In2GeTe (space group I-42d); r²SCAN+rVV10; modulus of rigidity (G): 21 GPa; modulus of elasticity in tension: 54 GPa
Al₂BeGeN₄ (space group #121); r2SCAN; modulus of rigidity (G): 137 GPa; modulus of elasticity in tension: 337 GPa
V6O11 (space group P-1); r²SCAN+U+rVV10; modulus of rigidity (G): 98 GPa; modulus of elasticity in tension: 254 GPa
In3AsS3 (space group Cm); r²SCAN+rVV10; modulus of rigidity (G): 15 GPa; modulus of elasticity in tension: 39 GPa
Sc3SbTe3 (space group P21/m); r²SCAN+rVV10; modulus of rigidity (G): 29 GPa; modulus of elasticity in tension: 72 GPa
NbSeS (space group #164); r²SCAN+rVV10; modulus of rigidity (G): 28 GPa; modulus of elasticity in tension: 71 GPa
Sc₅Te₃ (space group #62); r2SCAN; modulus of rigidity (G): 34 GPa; modulus of elasticity in tension: 89 GPa
Ca4AuZr3V8O32 (space group Cm); r2SCAN; modulus of rigidity (G): 38 GPa; modulus of elasticity in tension: 103 GPa